[DFT-HSE06] PtSeTe, 2D form (remark: doubtful: this k-mesh is coarse for a metal): ionization potential = 5.7 eV